First-principles data

formula  case  theory  remark  result
the reaction Ti(NH3)I3* → Ti(NH3)I2* + I* on N/Ti-terminated TiN(100)  -  optB88-vdW//rev-vdW-DF2  this method puts whole depositions too far uphill  surface reaction energy ΔE, each adsorbate in its own cell 0.58 eV
amorphous TiO2 with 4.1 OH per nm²  reaction OH* + AcOH → OAc* + H2O (AcOH = acetic acid), 1.46 nm² cell  r²SCAN+rVV10  not checked against measurements; one patch of a glass that a learned potential made  energy of the adsorbed products relative to the separated reactants -1.32 eV; ΔE$_{r}$ for non-interacting reactants going to non-interacting products -0.77 eV; desorption energy E$_{des}$ of the gas-phase product 0.55 eV
reaction Mo((CH3)3CN)(N(CH3)2)2* → Mo((CH3)3CN)(N(CH3)2)* + N(CH3)2* on Mo(321)  -  r²SCAN+rVV10//rev-vdW-DF2  this method puts whole depositions too far uphill; a ligand is bound by another atom than usual  surface reaction energy ΔE, each adsorbate in its own cell -1.46 eV
the reaction CH2NH2* → CHNH2* + H* on Si-terminated TaSi2(10-12)  -  RPBE//rev-vdW-DF2  not checked against measurements; the surface itself rearranges  surface reaction energy ΔE, each adsorbate in its own cell 0.54 eV
dissociation of adsorbed P2 to 2 adsorbed P atoms on the Si termination of tetragonal WSi$_{2}$(112)  -  r²SCAN+rVV10//rev-vdW-DF2  not checked against measurements; the surface itself rearranges  surface reaction energy ΔE, each adsorbate in its own cell -0.33 eV
a-SiN:H with 20 at.% H (Si$_{44}$N$_{62}$H$_{26}$ model)  reaction Si-H + HBr → Si-Br + H2 of one molecule with one Si-H bond, at one 1.48 Å bond picked for a low product, with the attacked Si bonded to 1 H and 3 N, and the leaving H to 1 Si  PBE0-D3(BJ) on r²SCAN+rVV10 geometries  the same calculation in r2SCAN+rVV10 missed its lab check on reaction energies; the glass is a bond-switching model  E(reacted glass) + E(gas-phase by-product) − E(pristine glass) − E(gas-phase reactant) -1.22 eV
the reaction CH3NH* → CH2NH* + H* on Ru(10-15)  -  optB88-vdW//rev-vdW-DF2  not checked against measurements  surface reaction energy ΔE, each adsorbate in its own cell -0.10 eV
reaction Ir(MeCp)(chd)* + O* → Ir(chd)* + cyclo[C(CH3)(O)CHCHCHCH]* on Ir(211)  chd: 1,3-cyclohexadiene  optB88-vdW//rev-vdW-DF2  this method puts whole depositions too far uphill  surface reaction energy ΔE, each adsorbate in its own cell -0.51 eV
the reaction RhCl(PF3)2* + AlH3* → Rh(PF3)2* + AlH3Cl* on Rh(111)  -  RPBE//rev-vdW-DF2  this method puts whole depositions too far uphill  surface reaction energy ΔE, each adsorbate in its own cell -1.19 eV
the reaction Ta(NH2)Br2* → Ta(HBr)(NH)Br* on N-terminated ε-TaN(10-11)  -  rev-vdW-DF2  this method puts whole depositions too far uphill  surface reaction energy ΔE, each adsorbate in its own cell 1.54 eV
amorphous SiO$_{2}$ film surface with an areal OH density of 4.1/nm²  reaction O-H* + Hf(NEtMe)4 → O-Hf(NEtMe)3* + HNEtMe (Hf(NEtMe)4 = tetrakis(ethylmethylamido)hafnium) at a full inhibitor layer of acetic acid (bound by AcOH + OH* → C2H3O2* + H2O; 3.4 per nm²), 1.45 nm² cell  ωB97M-V//r²SCAN+rVV10  not checked against measurements; one patch of a glass that a learned potential made; the slab has a lower form  energy of the adsorbed products relative to the separated reactants -1.40 eV; ΔE$_{r}$ for non-interacting reactants going to non-interacting products -1.23 eV
reaction Al(CH3)2(Cp)* → Al(CH3)(Cp)* + CH3* on Al-terminated RuAl(100)  -  r²SCAN+rVV10//rev-vdW-DF2  this method puts whole depositions too far uphill  surface reaction energy ΔE, each adsorbate in its own cell 0.20 eV
reaction Cu(iPr-amd)* + O* → Cu* + CH3CH(CH3)NC(CH3)(O)NCH(CH3)CH3* on Cu(111)  iPr-amd: N,N'-diisopropylacetamidinate  optB88-vdW//rev-vdW-DF2  this method puts whole depositions too far uphill  surface reaction energy ΔE, each adsorbate in its own cell 1.55 eV
W (110), bare  reaction Mo(NMe2)4 → C8H23MoN4* + H* (by C-H scission; Mo(NMe2)4 = tetrakis(dimethylamido)molybdenum) at a full inhibitor layer of (dimethylamino)trimethylsilane (bound by SiMe3(NMe2) → SiC5H14N* + ½ H2; 2.0 per nm²), 1.48 nm² cell  rev-vdW-DF2//r²SCAN+rVV10  not checked against measurements; a product has no bond to the surface, and might desorb  energy of the adsorbed products relative to the separated reactants -0.59 eV
otherwise H-covered Ge(001)-2×1  reaction GeCl2(g) → GeCl2* (addition to dangling bonds; the Ge atom bridges the two sites) at the two atoms of one dimer (bare Ge and bare Ge), 2.56 nm² cell  HSE06-D3(BJ)//r²SCAN+rVV10 with a ωB97M-V cluster correction  not checked against measurements  ΔE$_{rxn}$ from the separated reactants to the product -1.26 eV
Al(N(CH$_{3}$)$_{2}$)3Cl* → Al(N(CH$_{3}$)$_{2}$)3* + Cl* on the Al/Co-terminated CoAl(110) surface  -  rev-vdW-DF2  this method puts whole depositions too far uphill  surface reaction energy ΔE, each adsorbate in its own cell -0.56 eV